DFT results

At the r²SCAN level, a (001)-oriented triclinic Ba3Te4O11 surface [P-1, #2] (outermost layer Te, subsurface BaO3) shows a surface energy σ of 0.5 J/m^2.